First-principles data

1. Mo2S2TeSe [P3m1], 1 + 1 superlattice: HSE06@PBE computed band gap 0.88 eV
2. Hg2MgZnS4 [P3m1], 1 + 1 superlattice: PET-OMat-S (machine-learned potential) shear modulus (Hill average) 20.27 GPa, Young's modulus (Hill average) 53.97 GPa, highest zone-centre vibration of the computed cell 352.5 cm⁻¹
3. PtPdSe4 [P2/m]: PBEsol volume 19.5 Å³/atom
4. Cd₂ZnSe₂Te [Imm2, orthorhombic]: SevenNet-0 (machine-learned potential) volume 29.8 Å³/atom
5. stannite copper manganese tin sulfide: PET-OMat-S (machine-learned potential) energy of formation -0.43 eV/atom
6. yttrium tantalum niobium oxide (Y₂TaNbO₈) [P4̄m2, tetragonal], superlattice with 1/1 periodicity: PBE density 5.360 g/cm³, mean distance to the nearest neighbour 2.026 Å, lattice constant a 4.020 Å, lattice constant c 11.11 Å, mean distance from Nb to its 6 nearest neighbours 2.011 Å, mean distance from Ta to its 6 nearest neighbours 2.013 Å
7. Hf-Ti-Pd-Zn compound HfTiPdZn [P4mm, tetragonal], superlattice with 3/3 periodicity: PBEsol volume 16.3 Å³/atom
8. dibismuth triselenide (Bi₂Se₃), nanosheet, two stacked monolayers, same orientation, selenium above deeper-lying selenium: PBE+D4 binding energy of the two layers 0.382 J/m²
9. Ti4Ag2LiCu [P4mm], 1 + 1 superlattice: MACE-MPA-0 (machine-learned potential) volume 16.7 Å³/atom
10. In₂TeSe, nanosheet: r2SCAN (remark: doubtful) electron affinity 3.98 eV
11. MoSeTe, nanosheet, bilayer, one layer rotated by 180°, Te at the hollow site: LDA (remark: doubtful) ionization energy 5.54 eV
12. gallium aluminum phosphide (GaAlP₂) [P4̄m2, tetragonal]: GLLB-SC mean electron mass 0.50 m_e